Calculated properties

r2SCAN run on trigonal Pt2Ga2Al [P-3m1] finished: shear elastic modulus = 60.1 GPa, elastic modulus = 160 GPa, Poisson's ratio = 0.33, calculated density = 11.4 g/cm^3, bulk modulus = 161 GPa, Ranganathan–Ostoja-Starzewski anisotropy index = 0.17
r2SCAN run on tetragonal Ru3AlSi2 [P4/mmm] finished: shear elastic modulus = 119 GPa, elastic modulus = 310 GPa, Poisson's ratio = 0.30, calculated density = 8.49 g/cm^3, bulk modulus = 259 GPa, Ranganathan–Ostoja-Starzewski anisotropy index = 0.66
r2SCAN run on La2Rh2GeSi [P4mm] finished: shear elastic modulus = 34.8 GPa, elastic modulus = 87.2 GPa, Poisson's ratio = 0.25, calculated density = 7.44 g/cm^3, bulk modulus = 47.1 GPa, Ranganathan–Ostoja-Starzewski anisotropy index = 3.1
r2SCAN run on rhombohedral Zr2V3W [R-3m] finished: shear elastic modulus = 32.1 GPa, elastic modulus = 89.2 GPa, Poisson's ratio = 0.39, calculated density = 8.40 g/cm^3, bulk modulus = 137 GPa, Ranganathan–Ostoja-Starzewski anisotropy index = 0.14
r2SCAN+rVV10 run on monoclinic C8H9NS [P21/c] finished: shear elastic modulus = 5.9 GPa, elastic modulus = 15.3 GPa, Poisson's ratio = 0.30, calculated density = 1.38 g/cm^3, bulk modulus = 11.8 GPa, Ranganathan–Ostoja-Starzewski anisotropy index = 1.3
r2SCAN run on orthorhombic LaAsS3 [Pna21] finished: shear elastic modulus = 20.3 GPa, elastic modulus = 53.1 GPa, Poisson's ratio = 0.31, calculated density = 4.30 g/cm^3, bulk modulus = 45.9 GPa, Ranganathan–Ostoja-Starzewski anisotropy index = 0.53
r2SCAN run on rhombohedral Ba3Rh7P2 [R-3m] finished: shear elastic modulus = 40.6 GPa, elastic modulus = 107 GPa, Poisson's ratio = 0.31, calculated density = 8.58 g/cm^3, bulk modulus = 94.5 GPa, Ranganathan–Ostoja-Starzewski anisotropy index = 0.39
r2SCAN+U run on mullite-type NdMn2O5 finished: shear elastic modulus = 83.0 GPa, elastic modulus = 214 GPa, Poisson's ratio = 0.29, calculated density = 5.96 g/cm^3, bulk modulus = 164 GPa, Ranganathan–Ostoja-Starzewski anisotropy index = 0.34 [experiment: density = 5.98 g/cm³ (X-ray)]
r2SCAN run on orthorhombic LaScS3 [Pnma] finished: shear elastic modulus = 38.2 GPa, elastic modulus = 98.7 GPa, Poisson's ratio = 0.29, calculated density = 4.07 g/cm^3, bulk modulus = 78.2 GPa, Ranganathan–Ostoja-Starzewski anisotropy index = 0.28
r2SCAN run on Zr2Ga3 [Fdd2] finished: shear elastic modulus = 74.7 GPa, elastic modulus = 186 GPa, Poisson's ratio = 0.25, calculated density = 7.25 g/cm^3, bulk modulus = 122 GPa, Ranganathan–Ostoja-Starzewski anisotropy index = 0.07
r2SCAN run on monoclinic CaH2P4O12 [P21/c] finished: shear elastic modulus = 23.8 GPa, elastic modulus = 58.7 GPa, Poisson's ratio = 0.23, calculated density = 2.43 g/cm^3, bulk modulus = 33.0 GPa, Ranganathan–Ostoja-Starzewski anisotropy index = 0.94
r2SCAN run on weberite-type La3TaO7 finished: shear elastic modulus = 75.0 GPa, elastic modulus = 193 GPa, Poisson's ratio = 0.28, calculated density = 7.04 g/cm^3, bulk modulus = 147 GPa, Ranganathan–Ostoja-Starzewski anisotropy index = 0.14
r2SCAN run on rhombohedral YHfZn17 [R3m] finished: shear elastic modulus = 65.8 GPa, elastic modulus = 163 GPa, Poisson's ratio = 0.24, calculated density = 8.04 g/cm^3, bulk modulus = 104 GPa, Ranganathan–Ostoja-Starzewski anisotropy index = 0.01
r2SCAN run on tetragonal Nb2FeB2 [P4/mbm] finished: shear elastic modulus = 169 GPa, elastic modulus = 414 GPa, Poisson's ratio = 0.22, calculated density = 7.65 g/cm^3, bulk modulus = 247 GPa, Ranganathan–Ostoja-Starzewski anisotropy index = 0.34
r2SCAN run on monoclinic Ti2MoC2 [C2/m] finished: shear elastic modulus = 98.8 GPa, elastic modulus = 254 GPa, Poisson's ratio = 0.28, calculated density = 6.06 g/cm^3, bulk modulus = 180 GPa, Ranganathan–Ostoja-Starzewski anisotropy index = 1.1
r2SCAN run on monoclinic Sr2AuGe [P21/m] finished: shear elastic modulus = 21.6 GPa, elastic modulus = 55.2 GPa, Poisson's ratio = 0.28, calculated density = 6.26 g/cm^3, bulk modulus = 40.9 GPa, Ranganathan–Ostoja-Starzewski anisotropy index = 0.12